{"formula": "Sn6CaSr", "sg": "P-6m2, hexagonal", "xc": "r2SCAN meta-GGA", "400–700 nm absorption cross section per volume of a sphere in water in the small-particle limit [μm²/μm³]": 12, "700–1350 nm absorption cross section per volume of a sphere in water in the small-particle limit [μm²/μm³]": 2.7}